Crystal; System; Functional; Remark; Result
non-crystalline InGaZnO4 formed by cooling at 3 kelvin per picosecond; "Zn atom (neighbours O at 1.95, 1.97 and 2.03 Å; H at 1.61 Å; nearest metal Zn at 2.80 Å; 1.61 Å from the defect) at interstitial H (charge -1; as H on metal; nearest metals Zn at 1.6 Å, Zn at 1.9 Å, In at 2.5 Å, Zn at 2.7 Å and In at 2.8 Å)"; LAK on r²SCAN geometries; "such values missed their lab check; a learned potential made the glass; usually not the lowest form at this charge; includes a lasting rearrangement of the glass"; "quadrupole coupling C_Q of ⁶⁷Zn -6.4 MHz; field-gradient asymmetry η 0.53"
amorphous SiO2 with 4.1 OH per nm²; "F atom (in a molecule with no bond to the surface; bonded to C; one of 6 alike) of intact adsorbed hexafluoroacetylacetone (enol), coverage 0.69 per nm²"; r²SCAN on r²SCAN+rVV10 geometries; "one small patch, and a learned potential made the glass; the surface is metastable, as it has a lower form"; "Bader charge of F (ground state) -0.66 e; Bader charge of F (with the core hole, counting its charge) 0.07 e; adsorbate's gain of Bader electrons with the core hole (which overstates the charge transfer) 0.03; range of the initial-state F 1s shifts over the like atoms (highest less lowest) 0.60 eV"
exchange reaction In(CH3)3(g) + Zn(C2H5)2(g) → In(C2H5)(CH3)2(g) + Zn(C2H5)(CH3)(g); -; ωB97X-D3(BJ); -; "reaction entropy at 298 K and 1 bar 4.1 J/(mol K); zero-point contribution to the reaction enthalpy 0.0 kJ/mol"
clean adatom-covered Si(111)-(2×2) surface; "reaction SnH4(g) → SnH3* + H* (dissociative adsorption; SnH3 goes to the Si adatom and H to the Si rest atom) at an adatom and the nearest rest atom (bare Si and bare Si), surface cell area 1.54 nm²"; RPBE//r²SCAN+rVV10; not checked against measurements; "adsorption energy before reaction (negative if bound) 0.10 eV; reaction energy (from the separated reactants to the product, at the best site found) -1.62 eV"
clean Ru(0001); "HfI4 adsorbed on a full inhibitor layer of acetylacetone (enol) (bound by Hacac → C5H7O2* + ½ H2; 2.5 per nm²), less one molecule per cell,, 1.57 nm² surface unit cell"; transition-state theory on rev-vdW-DF2//r²SCAN+rVV10; "not checked against measurements; with estimated vibrations"; "Arrhenius activation energy of molecular desorption (250 °C) 1.65 eV; log10 of the rate constant of molecular desorption in s⁻¹ (150 °C) -1.1; log10 of the rate constant of molecular desorption in s⁻¹ (250 °C) 2.7; log10 of the rate constant of molecular desorption in s⁻¹ (350 °C) 5.2"
exchange reaction BCl3(g) + AlH(CH3)2(g) → BHCl2(g) + Al(CH3)2Cl(g); -; ωB97M-V//ωB97X-D3(BJ); not checked against measurements; transition-state enthalpy at 298 K (relative to the separated reactants, singlet path, step 2 of 2) -111.1 kJ/mol
an adatom of H on free-standing monolayer 1T-PtS2; -; HSE06; not checked against measurements; binding energy of the free neutral atom to the sheet (positive if bound) 1.50 eV
a free-standing (101) film of 8 cation layers cut from polar orthorhombic (Pca21) HfO2; polar axis c, with 1 × (O²⁻ added on the positive face and O²⁻ taken off on the negative face) per 36 Å² cell; r²SCAN+rVV10; "not checked against measurements; the k-mesh can miss a band edge"; "ionisation energy (polarization's positive face) 6.51 eV; ionisation energy (polarization's negative face) 5.19 eV; electron affinity (polarization's positive face) 2.87 eV; electron affinity (polarization's negative face) 1.56 eV; theoretical band gap (counting any surface states) 3.63 eV"